[DFT-PBE] orthorhombic K₂NiP₂ (Cmcm): volumetric mass density = 2.63 g/cm^3, energy relative to competing phases = -33 meV atom⁻¹, cohesive energy per atom = 3.18 eV per atom